{"formula": "Cu₂O(100) model of the Cu native oxide, with 5.6 bridging OH sites per nm²", "case": "reaction O-H* + MoCl5 → O-MoCl4* + HCl, simulation cell cross-section 1.43 nm²", "xc": "r2SCAN+rVV10", "newly formed Mo-O bond length in the product [Å]": 1.85}
{"formula": "bare ruthenium(0001)", "case": "(1,3-cyclohexadiene)(p-cymene)ruthenium adsorbed on a full inhibitor layer of acetic acid (bound by AcOH → C2H3O2* + ½ H2; 7.6 per nm²), less one molecule per cell,, A = 1.57 nm², P = 10 Pa", "xc": "transition-state theory on optB88-vdW//r2SCAN+rVV10", "remark": "not checked against measurements; with estimated vibrations", "lg θeq for molecular adsorption at 250 °C, with no reactions considered": -8.9}
{"formula": "interstitial C at the coincidence interface of tetragonal MoSi2(110) with bcc Ta(110)", "case": "interfacial solute density of one atom per 1.06 nm², 3:7 surface cells in coincidence at 24.7°, tantalum layer strained by 1.4% and -3.1%", "xc": "DFT (r2SCAN)", "remark": "not checked against measurements; an idealized interface, with no sites tried inside the Ta; the conductor would break within itself first", "interstitial-solute segregation energy to the MoSi₂ fracture surface from bulk MoSi₂ (negative for favorable segregation) [eV]": -4.31}
{"formula": "a-Si:H with 10 at.% H (H₁₂Si₁₀₈ model)", "case": "reaction Si-H + H2 → Si-H + H2 of one molecule with one Si-H bond, at one 1.5 Å bond picked for a low product, with the attacked Si bonded to 1 H and 3 Si, and the leaving H to 1 Si", "xc": "PBE0-D3(BJ) on r2SCAN+rVV10 geometries", "remark": "not checked against measurements; a learned potential made the glass; some cells of the glass have a lower form; counted from a lower form of the glass", "E(pre-reaction complex) − E(empty glass) − E(free molecule) [eV]": -0.16}
{"formula": "monoclinic Ga₂O₃", "case": "oxygen vacancies, O site with CN = 4, charge q = 0, n_def = 1×10²⁰ cm⁻³, directional average", "xc": "PBEsol (partly with r2SCAN force constants) + T-matrix and Boltzmann transport", "remark": "the same calculation in r2SCAN missed its lab check; a lower structure may have been missed; this charge state may not be the stable one", "phonon thermal conductivity kph at 300 K for a Casimir length of 20 nm [W m⁻¹ K⁻¹]": 5.09, "phonon thermal conductivity kph at 300 K for a Casimir length of 100 nm [W m⁻¹ K⁻¹]": 7.76, "phonon thermal conductivity kph at 300 K for a Casimir length of 1000 nm [W m⁻¹ K⁻¹]": 11.4}
{"formula": "SiO₂ (amorphous, 4.1 surface OH per nm²)", "case": "Si atom (in Cl2HSi; bonded to H and 2 Cl, and to O of the surface) of the adsorbed product of the step O-H* + SiHCl3 → O-SiHCl2* + HCl, adsorbed at a surface density of 0.69 × 10¹⁴ per cm²", "xc": "r2SCAN ΔSCF on r2SCAN+rVV10 geometries", "remark": "not checked against measurements; one small patch, and a learned potential made the glass; the surface is metastable, as it has a lower form; the product may have lower forms", "Si 2p3/2 core-level shift relative to Si bonded to H and 3 Cl in gas-phase SiHCl₃ [eV]": -0.48, "initial-state part of the Si 2p3/2 shift (relative to Si bonded to H and 3 Cl in gaseous SiHCl3) [eV]": 0.00, "final-state (screening) part of the Si 2p3/2 shift (relative to Si bonded to H and 3 Cl in gaseous SiHCl3) [eV]": -0.48}
{"formula": "amorphous In-Ga-Zn-O (In:Ga:Zn = 2:2:1)", "case": "Ga atom (bonded to 4 O at 1.79 to 1.88 Å), defect-free, melt-quenched sample 3", "xc": "DFT (r2SCAN)", "remark": "such values missed their lab check; a learned potential made the glass", "C_Q (e²qQ/h) of ⁷¹Ga [MHz]": -24.4, "asymmetry parameter η of the electric field gradient tensor": 0.60}
{"formula": "gas-phase reaction Zn(OMe)2 + NH3 → Zn(NH2)(OMe) + MeOH", "xc": "transition-state theory on r2SCAN-D4//PBE0-D3(BJ)", "remark": "not checked against measurements; the saddle lies below the separated products; the reactants first form a complex; the barrier from the reactants' complex may be much higher", "log10(k_obs/s⁻¹) under pseudo-first-order conditions, 100 Pa co-reactant, 200 °C": 4.3, "log10(k_obs/s⁻¹) under pseudo-first-order conditions, 100 Pa co-reactant, 300 °C": 4.0, "log10(k_obs/s⁻¹) under pseudo-first-order conditions, 100 Pa co-reactant, 400 °C": 3.8}
{"formula": "indium zinc oxide (amorphous, 1 In per 3 Zn)", "case": "Zn atom (bonded to 5 O; 2.87 Å from the defect) at interstitial H (charge +1; as a hydroxyl; nearest metals Zn at 2.2 Å, Zn at 2.3 Å, In at 2.7 Å, In at 2.8 Å and Zn at 2.9 Å)", "xc": "DFT (r2SCAN)", "remark": "not checked against measurements; a learned potential made the glass; without the cell's charged background, about 0.2 eV higher per unit of positive charge; with the core hole its sign may differ", "initial-state Zn 1s core-level binding energy shift relative to the Zn average in the defect-free film [eV]": -0.22, "ΔEB(Zn 1s, initial state) with respect to the same site in the defect-free cell [eV]": 0.08}
{"formula": "a-InGaZnO₄ terminated by OH at an areal density of 6.9 nm⁻²", "case": "band of the O-H stretch of OH bonded to Ga (one mode per cell), supercell cross-section 1.2 nm²", "xc": "DFT-PBEsol", "remark": "one small patch, and a learned potential made the glass", "avg. bond length (stretching bonds) [Å]": 0.971}
{"formula": "4H-SiC:N (P63mc, [N] = 3.0×10²¹ cm⁻³, 6.25% of C sites)", "case": "neutral dopants periodically arranged on quasi-cubic sites (4 Si neighbors, symmetry 3m), undoped lattice constants from r2SCAN, SOC omitted", "xc": "DFT (r2SCAN)", "remark": "not checked against measurements; another form is close in energy, and other methods may prefer it", "doping-induced valence band edge shift (aligned at the host cores) [eV]": -0.083, "VBM spectral weight [%]": 92, "N-projected weight of the valence-band edge [%]": 0.9}
{"formula": "β-Si₃N₄", "case": "C at an interstitial site, charge 0, spin 1, about Cs symmetry, nucleus: Si with 3 N at 1.72 to 1.73 Å and 1 C at 1.86 Å, 2.55 Å from the atom with the most spin, mean of 2 alike", "xc": "hybrid DFT (HSE06)", "remark": "the isotropic part lacks core polarization", "eigenvalue of A(²⁹Si) closest to zero [MHz]": -74.0, "intermediate-magnitude principal value of the ²⁹Si hyperfine tensor [MHz]": -74.8, "²⁹Si A-tensor eigenvalue of greatest magnitude [MHz]": -89.0}
{"formula": "gas-phase ion-pair formation e⁻ + Sn(NMe2)4 → Sn(NMe2)3⁺ + NMe2⁻ + e⁻", "xc": "PBE0-D3(BJ)//ωB97X-D3(BJ)", "remark": "not checked against measurements", "0 K thermochemical limit for the reaction [eV]": 8.10}
{"formula": "clean (110) surface of RuAl", "case": "Zn atom (in CH3Zn; bonded to C, and to 2 Ru of the surface) of reacted ZnMe2 (split into CH3Zn (on Ru) and CH3 (on Al and Ru)), adsorbed at a surface density of 1.00 × 10¹⁴ per cm²", "xc": "r2SCAN ΔSCF on r2SCAN+rVV10 geometries", "remark": "not checked against measurements; other products may be lower", "core-level Zn 2p3/2 binding-energy shift (relative to Zn bonded to 2 C in gaseous ZnMe2, after adding the adsorbate-free surface's work function) [eV]": -3.10, "initial-state part of the Zn 2p3/2 shift (relative to Zn bonded to 2 C in gaseous ZnMe2, after adding the adsorbate-free surface's work function) [eV]": 0.41, "final-state (screening) part of the Zn 2p3/2 shift (relative to Zn bonded to 2 C in gaseous ZnMe2, after adding the adsorbate-free surface's work function) [eV]": -3.51}
{"formula": "amorphous In-Ga oxide (In:Ga = 1:5)", "case": "O atom (neighbours Ga at 1.89 Å (which has 5 O), Ga at 2.00 Å (6 O), In at 2.12 Å (4 O), Ga at 2.25 Å (6 O); 4.35 Å from the defect) at an O vacancy holding one H (charge 0; as H on metal; the missing O was bonded to 3 Ga; nearest metals Ga at 1.8 Å, Ga at 1.9 Å, Ga at 2.2 Å, Ga at 3.3 Å and In at 3.9 Å)", "xc": "HSE06 on r2SCAN geometries", "remark": "a learned potential made the glass; the structure isn't a minimum in HSE06; this form is never the stable one in HSE06", "s contribution to the local spin moment in the PAW sphere [electrons]": 0.010, "spin-up minus spin-down p occupancy of the atom's PAW sphere [electrons]": 0.093}
{"formula": "perovskite SrTiO₃ with 1 In substituting for Ti and 1 H interstitial per 4 formula units", "case": "minimum-energy configuration among those sampled, fully optimized, P1 symmetry, a ≤ b ≤ c in pseudocubic notation, monodomain, clamped-cell response at 0 K", "xc": "r2SCAN+rVV10 with PBEsol's Born charges and ε∞", "remark": "this method missed its lab check; the cell is polar, so this may be a frozen ferroelectric's response; omits the quantum motion that keeps real SrTiO3 non-polar", "εr along b between E = −1 and +1 MV/cm": 107, "electric-field-induced polarisation at 1 MV/cm along the stiffer of +b and −b [μC/cm2]": 8.71, "stored energy density ∫E dP from 0 to 1 MV/cm along b, on the stiffer side of the P–E curve [J/cm³]": 3.23, "induced dipole moment per unit volume at 1 MV/cm along the dielectrically softer sense of b [μC/cm2]": 10.13, "energy-storage density W at E = 1 MV/cm (E ∥ b, softer polarity) [J/cm³]": 3.57}